Calculated properties

At the r2SCAN+rVV10 level, the band of the antisymmetric deformation of CH3 bonded to C (2 modes per cell) at the reacting site after the step O-MoCl4* + BEt3 → O-MoEtCl3* + BEt2Cl (earlier: MoCl5 binds at O-H and loses Cl as HCl) on α-cristobalite SiO2(101) surface with 4.9 single silanol groups per nm² (slab model with a cell area of 1.6 nm²) (remark: not checked against measurements; the product may have lower forms) shows an IR intensity per cell with the field normal to the surface of 0.0 km/mol.